Calculated properties

vdW-DF-C09 predicts that AuO2F6 [P-1] (at 4 GPa) has a magnetic moment of 0.11 μB/atom.
mBEEF gives La2CoNiO6 [#148] (applied [11-20]–[1-100] shear of +3.6%) a magnetic moment of 0.30 μB/atom.
GGA-PBEsol predicts that ScSbFe2O6 [#146] (cell parameters taken from ScSbNi2O6) has a magnetic moment of 0.80 μB/atom.
r2SCAN+rVV10 gives Pd6FeCoAg4 [#139] (remark: not the ground state) a magnetic moment of 0.54 μB/atom.
optB88-vdW+U+SOC predicts that antiperovskite Gd3AlC (-3.6% (001) biaxial strain) has a magnetic moment of 4.23 μB/atom.
GGA-PBEsol gives Eu2CdBi2 [#36] a magnetic moment of 2.79 μB/atom.
WC gives TiCr3Al2 [#123] a magnetic moment of 1.10 μB/atom.
r²SCAN gives Mn2RhIn [#216] (remark: not the ground state) a magnetic moment of 2.04 μB/atom.
r²SCAN predicts that Cs2CrF5 [P4/mmm] has a magnetic moment of 0.00 μB/atom.
HSEsol gives LaMnCoGe2 [I-4m2] a magnetic moment of 1.17 μB/atom.
LDA gives VTe2 [P-6m2] (+2% biaxial strain in the (0001) plane) a magnetic moment of 0.31 μB/atom.
PBEsol+D3(BJ) gives Cs2KCuF6 [Fm-3m] a magnetic moment of 0.20 μB/atom.
HSE gives MnFeGa2 [Fm-3m] a magnetic moment of 1.63 μB/atom.
GGA-PBEsol predicts that TaMnRu2 [#123] has a magnetic moment of 0.95 μB/atom.
AM05 predicts that MnCo2Pd [#99] has a magnetic moment of 1.82 μB/atom.
r²SCAN gives MnInAl2 [#139] a magnetic moment of 0.79 μB/atom.
HSE predicts that DyAu3Ga2 [#191] has a magnetic moment of 0.76 μB/atom.
HSE gives RbVCl3 [P63/mmc] (remark: not the ground state; doubtful: the run may have ended in a false, metastable or unconverged electronic or spin state) a magnetic moment of 0.50 μB/atom.
r²SCAN predicts that BaCrSO [#11] has a magnetic moment of 0.00 μB/atom.
r²SCAN predicts that D019 MoCo3 has a magnetic moment of 0.48 μB/atom.
MS0 gives TiAuCl6 [#2] (cell parameters taken from ZrAuCl6) a magnetic moment of 0.12 μB/atom.
r²SCAN predicts that V3Nb3Pt2 [R32] (on the lattice of Ta3Nb3Pt2) has a magnetic moment of 0.38 μB/atom.
LDA gives PdNi2Al [#123] (-1% [001] uniaxial strain) a magnetic moment of 0.11 μB/atom.
LDA+U gives CuC2N2O2 [P-1] (remark: not the ground state) a magnetic moment of 0.14 μB/atom.